Calculated properties

crystal & symmetry & case & functional & remark & result \\
\hline
periodic bulk crystal of CuCl2 & C2/m & etch reaction CuCl2(s) + en(g) → CuCl2(en)(g) (en = ethylenediamine) & RPBE//r²SCAN+rVV10 & only r2SCAN+rVV10 has a lab check's verdict & overall reaction energy per atom removed -0.55 eV \\
a-InGaZnO4 cooled at a rate of 3 × 10¹² K/s & - & O atom (bonded to 1 In, 1 Ga and 1 Zn; to 2 In, 1 Ga and 1 Zn without the defect; 3.58 Å from the defect) at an O vacancy (charge +2; the missing O was bonded to 1 In, 1 Ga and 1 Zn; nearest metals Zn at 2.3 Å, Zn at 2.8 Å, Ga at 3.0 Å, Ga at 3.0 Å and In at 3.2 Å) & r2SCAN meta-GGA & such values missed their lab check; a learned potential made the glass & quadrupole coupling C_Q of ¹⁷O 3.65 MHz; field-gradient asymmetry η 0.25 \\